- tetragonal FeSbO4 (space group I4_1/a), at 6 GPa: r2SCAN largest spin moment on one atom 3.974 μB
- monoclinic Na3Mn2BiO6 (space group C2), (001)-plane biaxial strain: +2.25%: r2SCAN largest spin moment on one atom 3.683 μB, mean in-plane stress, positive in tension 5.301 GPa